First-principles data

| Formula | Symmetry | System | Functional | Result | observed |
|---|---|---|---|---|---|
| Rb₂AuTaS₄ (rubidium gold tantalum sulfide) | C2, no. 5 | - | r²SCAN+rVV10 | mass per unit volume 4.94 g/cm³; cohesive energy 4.41 eV per atom | - |
| Pb₂In₂Sb₂Te₃ | R-3m, no. 166 | - | r²SCAN+rVV10 | formation enthalpy -0.3 eV per atom | - |
| CrVBr₄ (chromium vanadium bromide) | C2/c, no. 15 | - | a study of an altermagnet's splitting in HSE06 (with r²SCAN+U+rVV10's k-mesh correction) | HSE06-calculated average altermagnetic (AM) splitting of opposite-spin bands 0.041 eV | - |
| LiFeO2 | Pmmn | - | r²SCAN+U | mass per unit volume 4.35 g/cm³; ΔE vs. competing phases 22 meV atom⁻¹ | LiFeO2 (cubic, Fm-3m): density 4.368 g/cm³ (single crystal) |
| intermetallic Nd₂PtIn | Fm-3m, no. 225 | - | DFT (r2SCAN) | mass per unit volume 9.51 g/cm³; ΔE vs. competing phases 213 meV atom⁻¹; N(EF) 0.79 per eV per atom | - |
| Na₄HgP₂ (sodium mercury phosphide) | R-3m, no. 166 | - | hybrid DFT (HSE06) | calculated band gap 1.6 eV | - |
| K5Co2F12 | C2/m | - | r²SCAN+U | V/N 16 Å³ per atom | - |
| RbNaIn2Te4 | I422 | - | hybrid DFT (HSE06) | calculated band gap 1.6 eV | - |
| Ti₆Sb₂N | P-3m1, no. 164 | - | DFT (PBEsol) | formation enthalpy -0.8 eV per atom | - |
| Rh5Pt2As2 | Cmcm | - | the learned potential PET-MAD, at its own relaxed structure and not DFT's | MLIP-relaxed volume 15.21 Å³ per atom; ΔEf (MLIP-only relaxation) -0.287 eV per atom; MLIP E_hull (MLIP-relaxed structure) 68 meV atom⁻¹ | - |
| CsCo2(PO4)2 | I-4 | - | DFT (r2SCAN) | magnetic moment 0.0 μB/atom | - |
| NaCrTiO4 | P2/m | - | DFT-LDA | mass per unit volume 3.98 g/cm³ | - |
| KNaO (potassium sodium oxide) | P4/nmm, no. 129 | - | DFT (r2SCAN) | mass per unit volume 2.67 g/cm³; ΔE vs. competing phases 2 meV atom⁻¹; cohesive energy 2.85 eV per atom | - |
| TiFeCo2 | P4/mmm | - | DFT (r2SCAN) | largest local moment 3.14 Bohr magnetons; saturation magnetization 1.35 T; unsigned degree of spin polarisation at EF 37 %; energy by which FM order is favored over the best competing order 30 meV per magnetic atom | - |
| FePdF5 | P-1 | element: Pd | r²SCAN+U+V (U and V by linear response) | energy gap at the r²SCAN+U+V level 4.46 eV | - |
| NO₂Br | Pnma, no. 62 | - | r²SCAN+rVV10 | V/N 19 Å³ per atom | - |
| Ag₅Pb₂O₆ (silver lead oxide) | C2/m, no. 12 | - | DFT (r2SCAN) | mass per unit volume 8.57 g/cm³; cohesive energy 3.33 eV per atom; N(EF) 0.101 per eV per atom | - |
| SrTcRhSi₂ (strontium technetium rhodium silicide) | I-4m2, no. 119 | - | DFT (PBEsol) | calculated band gap 0.0 eV | - |
| Ba₂ClF₃ | P4/nmm, no. 129 | - | hybrid DFT (HSE06) | calculated band gap 7.1 eV | - |
| K4Ag2O | I4/mmm | - | DFT (r2SCAN) | mass per unit volume 2.71 g/cm³; cohesive energy 2.12 eV per atom | - |
| EuYO₃ (europium yttrium oxide) | P3m1, no. 156 | - | DFT (r2SCAN) | calculated band gap 0.6 eV | - |
| Sr2NiH4 | P-3m1 | - | DFT (r2SCAN) | electronic contribution to the dielectric constant from r2SCAN 13.76 | - |
| Y2CoAu | Fm-3m | - | DFT (PBE) | V/N 21 Å³ per atom | - |
| intermetallic MnRhIr | I4mm, no. 107 | - | DFT (r2SCAN) | formation enthalpy -0.3 eV per atom | - |